Computed values

* Al2PuK2Sb4 (space group C2/m, #12): r2SCAN+rVV10 V/N 31.6 Å^3/atom